At the HSE level, a vacancy on the Ga sublattice (V_Ga) in zincblende gallium monoarsenide (charge -2, spin 1/2, about C3v symmetry, nucleus: As with 3 Ga at 2.43 to 2.44 Å, 3.7 Å from the atom with the most spin, mean of 3 alike) (remark: sensitive to the k-mesh) shows a CQ(⁷⁵As) of -48.4 MHz, an EFG asymmetry parameter η of 0.08, a spin-up minus spin-down electron count in the atom's Voronoi cell of 0.030 electrons, a l = 0 projected spin population in the atom's PAW sphere of 0.003 electrons, an integrated p spin density inside the atomic PAW sphere of 0.014 electrons and an integrated d spin density inside the atomic PAW sphere of 0.001 electrons.

At the DD-PBE0 on HSE06 geometries level, F incorporated on the O sublattice complexed with As incorporated on the Si sublattice (F_O–As_Si) in alpha-quartz silicon(IV) oxide (charge -1, spin 1/2, about C1 symmetry, nucleus: As with 3 O at 1.83 to 2.04 Å, part of the defect and with the most spin) (remark: this charge is never the stable one) shows a CQ(⁷⁵As) of -274 MHz and a spin-up minus spin-down electron count in the atom's Voronoi cell of 0.697 electrons.